formula & space group & system & method & remark & result & lab value \\
\hline
MgCdZn2Te4 & I-4 & - & DFT (PBEsol) & - & B_0 44 GPa & - \\
Ca3S2Te & P-3m1 & - & DFT (PBEsol) & - & C13 34.82 GPa; C33 89.61 GPa; C44 42.76 GPa; isotropic Poisson ratio (VRH) 0.229; v_L (polycrystal) 5.389 km s⁻¹; transverse wave speed c_T in a polycrystalline solid 3.196 km s⁻¹ & - \\
Al2NP & Pmn21 & - & DFT-LDA & doubtful: the gap is so narrow that the bands may be inverted & CBM effective mass 0.24 mₑ & - \\
TaPd5 & P2/m, monoclinic & - & DFT (PBEsol) & - & atomic volume 14.9 Å³/atom & - \\
SnPb2CGe2 & I-4m2, tetragonal & - & DFT-LDA & - & DOS within ~0.2 eV of E_F 0.268 states/eV per atom & - \\
Zr2ZnN & Cmcm, orthorhombic & - & DFT (PBEsol) & - & θ_D from the mean sound velocity 464.9 K & - \\
CsSiTe3 & P-1, triclinic & - & HISS+SOC & without LO-TO splitting & top zone-centre optical mode 415 cm⁻¹ & - \\
Pd2CuSn4 & R-3m, rhombohedral & - & HSE06 hybrid DFT & - & E_form -0.37 eV/atom & - \\
HgSc2Se4 & P-42m, tetragonal & using the HgGa2Se4 cell parameters & DFT (PBEsol) & - & calculated band-gap energy 0.65 eV & - \\
TiWVC3 & P3m1, trigonal & biaxial ε_∥ = -0.5%, (10-10) plane & r2SCAN meta-GGA & - & c 7.389 Å; ρ 9.070 g/cm^3; average nearest-neighbor distance 2.122 Å; minimum first-shell coordination distance d_min of W 2.152 Å; first-shell W bond distance (max.) 2.163 Å; (10-10) out-of-plane strain 0.302 % & - \\
YCuIn & P63/mmc, hexagonal & - & AM05 & - & E_form -0.38 eV/atom & - \\
MgCa4O5 & I4/m, tetragonal & - & r2SCAN meta-GGA & - & softest optical mode frequency at q = 0 (negative if unstable) -96.44 cm⁻¹ & - \\
AlCo3Ge2 & P6/mmm, hexagonal & - & DFT (PBEsol) & - & magnetization M 0.04 μB/atom & - \\
InS (indium monosulfide) & Pnnm, orthorhombic & biaxial ε_∥ = -0.5%, (100) plane & WC & - & calculated band-gap energy 1.39 eV & unstrained InS (orthorhombic, Pnnm): band gap 1.9 eV \\
Mg2Ge & P4/nmm & - & r2SCAN meta-GGA & - & atomic volume 20.2 Å³/atom & - \\
SrAuP & P-6m2 & - & SevenNet-l3i5 (machine-learned potential) & - & softest optical mode frequency at q = 0 (negative if unstable) 57.27 cm⁻¹ & - \\